Computed values

monoclinic In8Te12S3 in C2/c, monoclinic by r2SCAN+rVV10 -> hull distance 0.0 meV per atom, cohesive energy of the solid 3.09 eV atom⁻¹, ρ 5.69 g/cm³, E_form (SOC) -0.454 eV atom⁻¹
RbPbAsO4 in P21/m by r2SCAN -> formation enthalpy -1.6 eV atom⁻¹
trigonal K3MgPu2O9 in P-3m1, trigonal by r2SCAN -> ab-plane effective electron mass 3.6 m_e, effective electron mass in the c direction 28 m_e
triclinic C22H8F14N2O4 in P-1, triclinic by r2SCAN+rVV10 -> formation enthalpy -0.8 eV atom⁻¹